First-principles data

Crystal  Symmetry  Case  Method  Result  measured
L12 Ni₃Mn  -  -  LDA  magnetic moment 1.02 μB per atom  saturation moment per atom = 1.1 μB (Cu3Au type, 0 K, ordered state)
HfTe₂  P-3m1  +3.6% biaxial strain in the (0001) plane, other dimensions held  LDA  density of states within about 0.2 eV of the Fermi level 0.251 states/eV per atom; mean Fermi velocity 4.055 10⁵ m/s  -